IrRhZn4Si2 (P-6m2, hexagonal) by DFT-r2SCAN => room-temperature resistivity 13.1 μΩ cm